First-principles data

Q: What does hybrid DFT (HSE06) give for a B-on-Al substitution adjacent to an O-on-N substitution in wurtzite AlN (charge 0, spin 1/2, about Cs symmetry, nucleus: Al with 4 N at 1.87 to 1.90 Å, 4.82 Å from the atom with the most spin, mean of 2 alike)?
A: The aluminum-27 nuclear quadrupole coupling eQV_zz/h is 2.26 MHz, the asymmetry parameter η is 0.54, the Voronoi spin population of the atom is 0.005 electrons, the net s-electron spin within the atom's projector augmented-wave sphere is 0.002 electrons and the l = 1 component of the spin population in the atom's PAW sphere is 0.002 electrons.

Q: What does DD-PBE0 on HSE06 geometries give for a C-on-O substitution adjacent to a La-on-Al substitution in alpha-Al2O3 in R-3c (charge -1, spin 1/2, about C1 symmetry, nucleus: Al with 5 O at 1.84 to 2.07 Å and 1 C at 1.91 Å, 1.91 Å from the atom with the most spin)?
A: The aluminum-27 nuclear quadrupole coupling eQV_zz/h is -14.5 MHz and the Voronoi spin population of the atom is 0.010 electrons.